First-principles data

Formula, Space group, System, Theory, Remark, Result, expt.
orthorhombic Ga3Al2P4Sb, Imm2, under biaxial strain of +4.5% in the (001) plane, DFT-r2SCAN, -, hole eff. mass (directional harmonic avg.) 0.249 m0; strain energy Es 32.97 meV per atom; direction-averaged in-plane stress σip (positive for tension) 5.113 GPa, -
trigonal BaSbAsO6, P-31m, -, DFT (LDA), doubtful, hole eff. mass (directional harmonic avg.) 4.251 m0, -
Ba3CaGe2O8, P-3m1, -, HLE17, doubtful, hole eff. mass (directional harmonic avg.) 3.892 m0, -
triclinic C7H7ClO4, P-1, under biaxial strain of +4.5% in the (010) plane, r2SCAN+D3(BJ), doubtful, hole eff. mass (directional harmonic avg.) 5.462 m0, -
orthorhombic Cu2CoI4, Fmm2, -, DFT-PBEsol, doubtful: the gap is so narrow that the bands may be inverted, hole eff. mass (directional harmonic avg.) 0.704 m0, -
tetragonal Ga2S2Te, I4_1md, under biaxial strain of -2% in the (110) plane, DFT-r2SCAN, doubtful, hole eff. mass (directional harmonic avg.) 0.573 m0, -
WZ GaAs, -, +3% biaxial (11-20) strain at constant perpendicular cell length, MS2, doubtful: the gap is so narrow that the bands may be inverted, hole eff. mass (directional harmonic avg.) 0.062 m0, unstrained GaAs (F-43m): hole mass = 0.51 m_e (density-of-states)
tetragonal NaAlSe2, I-42d, "uniaxial [110] strain of +1.6%, laterally clamped", DFT-PBEsol, -, "hole eff. mass (directional harmonic avg.) 0.553 m0; strain energy Es 0.953 meV per atom; σ (uniaxial, tension positive) 0.744 GPa", -
monoclinic Rb2ScSbSe4, P2/m, -, DFT-PBEsol, doubtful, hole eff. mass (directional harmonic avg.) 0.497 m0, -
cubic perovskite TlMnF3, -, -, DFT-r2SCAN, doubtful, hole eff. mass (directional harmonic avg.) 3.761 m0, -
monoclinic Si2H7NS, Cc, under biaxial strain of -0.75% in the (001) plane, r2SCAN+rVV10, "doubtful: the cells may differ in a second way, such as a distortion that only some of them made, so their differences needn't come from the stated change", hole eff. mass (directional harmonic avg.) 1.469 m0; strain energy Es 0.773 meV per atom; direction-averaged in-plane stress σip (positive for tension) -0.353 GPa, -
orthorhombic YTaN2O, Pmc2_1, under an applied pressure of 10 GPa, SOGGA, doubtful, hole eff. mass (directional harmonic avg.) 0.659 m0, -